Computed values

formula & system & theory & remark & lower limit of log10 r_uptake(Cu(111)) − log10 r_uptake(SiOCH) at 150 °C & lower limit of log10 r_uptake(Cu(111)) − log10 r_uptake(SiOCH) at 250 °C & lower limit of log10 r_uptake(Cu(111)) − log10 r_uptake(SiOCH) at 350 °C & upper limit of log10 of the uptake rate on Cu(111) over that on SiOCH at 150 °C & upper limit of log10 of the uptake rate on Cu(111) over that on SiOCH at 250 °C & upper limit of log10 of the uptake rate on Cu(111) over that on SiOCH at 350 °C \\
\hline
adsorbate-free Cu(111) against model SiOCH (methylated a-SiO2, 2.8 Si-bound CH3 and 1.4 OH per square nanometre) & initial uptake of bis(ethylcyclopentadienyl)ruthenium after the inhibitor tris(dimethylamino)(methyl)silane (100 Pa; a full layer wherever it stays), precursor at 10 Pa & transition-state theory on optB88-vdW//r2SCAN+rVV10 (no better than guessing on published processes) & r2SCAN+rVV10 missed its lab check on sticking probabilities; first steps on ideal surfaces, not a film's selectivity; one patch of a glass that a learned potential made; the limits are for a further step that takes 1 s or no time; the slab may have a lower form; this approach missed its lab check on selectivity; uptake on Cu(111) may be too high & 19.7 & 15.0 & 11.9 & 24.7 & 18.4 & 14.7 \\